{"formula": "Ag₂GeS₃", "sg": "P2₁/c", "case": "(110) slab", "xc": "r2SCAN", "surface energy per unit area [J m⁻²]": 0.32}
{"formula": "ScRhH₃", "sg": "Cmcm", "xc": "r2SCAN", "calculated band gap E_g [eV]": 0.00}